Computed values

* bare monoclinic-phase HfO₂ (1̄11) substrate, surface O atom (bonded to 3 Hf, and to Nb of the adsorbate; 0.4 Å below the adsorbate-free surface's top heavy atom) beside reacted NbCl5 (split into Cl4Nb (on Hf and O) and Cl (on Hf)), surface coverage 0.76 nm⁻²: r2SCAN+rVV10 (remark: other products may be lower) shortest bond length O-Hf 2.14 Å, longest bond length O-Hf 2.55 Å, bond length O-Nb (to the adsorbate) 2.02 Å